With r2SCAN, we obtain for zinc substituting for silicon near the interface of amorphous SiO<sub>2</sub> on amorphous InGaZnO<sub>4</sub> (5.7 Å into the amorphous SiO2 from interface 2, at a site bonded to 4 O) (remark: one site in one model; shallow levels aren't counted; includes a wider rearrangement of the stack) a stable charge with the Fermi level at the VBM of amorphous InGaZnO4 of 0.00 e and a stable charge with the Fermi level at the CBM of amorphous InGaZnO4 of -2 e.